Computed values

Formula  Space group  Method  Shear modulus G [GPa]  E [GPa]
K6Rb6Cs2Si4Te3F24  I4mm, #107  DFT-r2SCAN  8  20
La2Ni2Al  Immm  DFT-r2SCAN  24  64
BeHgTe2  Pna2_1, #33  r²SCAN+rVV10  24  63
InSbO2F4  P2/c, #13  r²SCAN+rVV10  46  111
Cs3NaSe  Pm-3m  r²SCAN+rVV10  4  10
SnIn3Pt2  Pn-3m, #224  DFT-r2SCAN  33  89
orthorhombic Y2W3O12  Pbcn  r²SCAN+U  17  44
Cd10GdNaO8S4  P1, #1  DFT-r2SCAN  11  31
ThTl2Te3  Pnma, #62  r²SCAN+rVV10  13  34
Al15Lu17O48  P-1, #2  DFT-r2SCAN  121  306
Ca4Fe14O25  R32  r²SCAN+U  62  164
In3Pd4Ti  Pmmn, #59  DFT-r2SCAN  27  77